the gas-phase ion-pair formation e⁻ + InH3(OMe2) → InH3⁻ + Me2O⁺ + e⁻ was studied in PBE0-D3(BJ)//ωB97X-D3(BJ) (remark: not checked against measurements), where its thermochemical reaction threshold ΔE(0 K) equals 9.53 eV.